| compound | space group | theory | result | expt. |
|---|---|---|---|---|
| Zr2Ta2Os7Ga3 | No. 166 | r²SCAN | shear modulus μ 114 GPa; Young's modulus 298 GPa | - |
| Os2ReO6 | No. 14 | r²SCAN | formation enthalpy -1.2 eV/atom | - |
| Ti4Ta2Tc3 | I4mm | r²SCAN | net magnetic moment μ 0.0 Bohr magnetons per atom | - |
| Sr2FeRuO6 | No. 139 | r²SCAN | formation enthalpy -2.2 eV/atom | - |
| Cs2At5Cl | No. 11 | r2SCAN+rVV10 | net magnetic moment μ 0.0 Bohr magnetons per atom | - |
| magnesium fluoroborate | No. 164 | vdW-DF-cx | exfoliation energy 15.2 meV/Å² | - |
| LiNi2AlO4 | No. 65 | r²SCAN | net magnetic moment μ 0.0 Bohr magnetons per atom | - |
| cubic VFeSb | - | r²SCAN | formation enthalpy -0.1 eV/atom | - |
| Mg3SiS4Br2 | No. 141 | r²SCAN | mean atomic volume 21 Å³ per atom | - |
| ThCl4 | I41/amd | r²SCAN | bulk modulus K 36 GPa | - |
| TaMn4GaAl2 | I4/mmm | r²SCAN | formation enthalpy -0.2 eV/atom | - |
| KMoO3 | No. 221 | rev-vdW-DF2 | formation enthalpy -2.2 eV/atom | - |
| CsNiPdF5 | Imma | r2SCAN+rVV10 | mean atomic volume 16 Å³ per atom | - |
| CsZn2Sb2 | No. 139 | r2SCAN+rVV10 | mean atomic volume 30 Å³ per atom | - |
| CoFe2Se4 | I-42m | r2SCAN+rVV10 | ρ_calc 5.12 g/cm³; atomisation energy per atom 3.95 eV/atom | - |
| caesium hexabromoniobate(V) | No. 166 | HSEsol | calculated band gap 2.2 eV | - |
| Y3SbSe3 | Pm-3m | r²SCAN | formation enthalpy -1.8 eV/atom | - |
| 6H-rubidium trichloromanganate | - | r2SCAN+rVV10 | mean atomic volume 25 Å³ per atom | - |
| BaAg2C4 | No. 123 | r2SCAN+rVV10 | bulk modulus K 41 GPa | - |
| La2SbI2 | No. 164 | vdW-DF-cx | calculated band gap 0.0 eV | - |
| Ba2PdO2Cl2 | No. 139 | HSE | calculated band gap 0.6 eV | - |
| Tl2CdSnSe4 | No. 121 | r²SCAN | ρ_calc 6.87 g/cm³; energy above the convex hull of competing phases -11 meV atom⁻¹; atomisation energy per atom 2.90 eV/atom | density 7.144 g/cm³ (α, tetragonal, calculated from X-ray lattice parameters) |
| Ba2CuO2Cl | No. 166 | r²SCAN | formation enthalpy -2.4 eV/atom | - |
| Ta3FeB3 | No. 63 | r²SCAN | formation enthalpy -0.7 eV/atom | - |